Calculated properties

Formula & System & Method & Remark & Mean Re–O bond length (alcohol O of the ligand) [Å] & Mean rhenium–carboxyl oxygen bond length [Å] & ⟨r(Re–O$_{oxo}$)⟩ [Å] & Mean Re–O(hydroxo) distance [Å] & Average Re–O distance to the coordinated water molecules [Å] & Number of solute–outer water hydrogen bonds with the solute as donor \\
\hline
aqueous [ReO$_{2}$(C$_{6}$H$_{6}$O$_{7}$)(OH)(H$_{2}$O)] complex & octahedral, singlet, ligand bound by 1 alcohol O and 1 carboxyl O, protonated at carboxyl O ×2; ligand, in any protonation state: citrate & B3LYP-D4/C-PCM with 12 explicit outer waters & a species may have a lower form & 1.926 & 2.151 & 1.708 & 1.836 & 2.222 & 4 \\